{"compound": "HfTaSe3Te", "space_group": "Pm, monoclinic", "method": "r²SCAN+rVV10", "formation energy [eV/atom]": -1.05}